Computed values

Calculations on Ruddlesden-Popper dibarium stannate (I4/mmm) with r2SCAN shifted to the HSE06 gap yield a photon energy hν at the 1 per micron onset of direct absorption of 4.76 eV, a calculated energy difference ΔE (absorption onset minus band gap) of 0.38 eV, a photon energy hν at the 10 per micron onset of direct absorption of 5.21 eV, an α at 589 nm (direct transitions only) of 0.00 per μm and an ideal solar cell efficiency for a 0.5 μm thick absorber with direct absorption only of 0.0 %.

Calculations on monoclinic lutetium orthothiophosphate (LuPS4) (P21/c) with r2SCAN+rVV10 shifted to the HSE06 gap yield a photon energy hν at the 1 per micron onset of direct absorption of 3.54 eV, a calculated energy difference ΔE (absorption onset minus band gap) of 0.41 eV, a photon energy hν at the 10 per micron onset of direct absorption of 4.21 eV, an α at 589 nm (direct transitions only) of 0.00 per μm and an ideal solar cell efficiency for a 0.5 μm thick absorber with direct absorption only of 1.5 %.